The reaction O-H* + Ru(tmm)(CO)3 → O-Ru(CO)3(tmm·H)* (Ru(tmm)(CO)3 = tricarbonyl(trimethylenemethane)ruthenium) at a full inhibitor layer of benzotriazole (bound by benzotriazole + OH* → C6H4N3* + H2O; 2.1 per nm²) on amorphous SiO2 with 4.1 OH/nm² (1.45 nm² slab cell, gas phase at 10 Pa) was studied in transition-state theory on rev-vdW-DF2//r²SCAN+rVV10 (remark: not checked against measurements; one patch of a glass that a learned potential made; the product can fall back, so it assumes a further step that takes 1 s; the slab has a lower form; with estimated vibrations), where its log10 of the net rate per site in s⁻¹, ignoring competing reactions (150 °C) equals -11.2, its log10 of the net rate per site in s⁻¹, ignoring competing reactions (250 °C) equals -10.7 and its log10 of the net rate per site in s⁻¹, ignoring competing reactions (350 °C) equals -11.2.